First-principles data

When a Zn atom (bonded to 4 O; 3.48 Å from the defect) at interstitial H (charge -1; as H on metal; nearest metals Ga at 1.8 Å, In at 2.0 Å, Ga at 2.9 Å, In at 2.9 Å and In at 3.0 Å) in amorphous-phase InGaZnO4 is calculated with LAK on r2SCAN geometries (remark: such values missed their lab check; a learned potential made the glass; usually not the lowest form at this charge), the ⁶⁷Zn quadrupolar coupling constant C_Q is -25.8 MHz.